compound; case; theory; remark; result
Bi on Se's site in free-standing monolayer 1T-PtSe2; -; HSE06; -; "highest stable charge 1 e; lowest stable charge -1 e"
amorphous InGaZnO4 of low density (4.75 g/cm³); O atom (neighbours In at 2.16 Å (which has 5 O), Zn at 2.18 Å (4 O), In at 2.24 Å (5 O), In at 2.26 Å (6 O)), defect-free, quenched sample 1, rearranged to a lower form, 1 eV broadening, energy scale calibrated to ZnO's measured peak; r2SCAN with half a core hole; "not checked against measurements; a learned potential made the glass"; "peak cross-section of the O K-edge absorption (1st of 3 peaks) 0.98 Mb; peak cross-section of the O K-edge absorption (2nd of 3 peaks) 1.18 Mb; peak cross-section of the O K-edge absorption (3rd of 3 peaks) 0.45 Mb"